Computed values

[a mean-field microkinetic model on r2SCAN+rVV10//rev-vdW-DF2 (worse than guessing on published processes)] thermal ALD of Ir on Ir(111) from IrF6, then (CH3)2NNH2, doses: 10 Pa for 2 s then 100 Pa for 10 s, with 5 s purges (remark: this model missed its lab check; no growth of Ir, with solid C favoured; that may be false, as this functional puts deposition too far uphill): net Ir loading per cycle at T = 100 °C = 0.00 atoms/nm², net Ir loading per cycle at T = 200 °C = 0.00 atoms/nm², net Ir loading per cycle at T = 300 °C = 0.00 atoms/nm², net Ir loading per cycle at T = 400 °C = 0.00 atoms/nm²